RPBE//rev-vdW-DF2 run on dissociation of Al(N(CH3)2)3Br* into Al(N(CH3)2)2Br* and N(CH3)2* on Al-terminated Al3Ti(110) finished: E_a from the adsorbed reactant = 0.43 eV
optB88-vdW//rev-vdW-DF2 run on reaction Ru(Cp)* → Ru(cyclo[CCHCHCHCH])* + H* on Ru(0001) precovered with 3.9 O per nm², in-plane cell area 1.02 nm² (remark: the same calculation in rev-vdW-DF2 missed its lab check on clean surfaces' barriers) finished: E_a from the adsorbed reactant = 1.08 eV, reverse reaction barrier with respect to separately adsorbed products = 0.35 eV, transition-state destabilization relative to the clean surface, both energies referenced to the gas (positive = less stable) = 0.54 eV
RPBE//rev-vdW-DF2 run on elementary step Al(CH2CHCH2)Cl2* → AlCl2* + CH2CHCH2* on NiAl(110) with mixed Al/Ni termination finished: E_a from the adsorbed reactant = 0.44 eV, E_TS relative to the gas-phase reactant = -0.18 eV
RPBE//rev-vdW-DF2 run on the reaction N(CH3)2* → CH3NCH2* + H* on Si-terminated hexagonal MoSi2(10-11) finished: E_a from the adsorbed reactant = 1.12 eV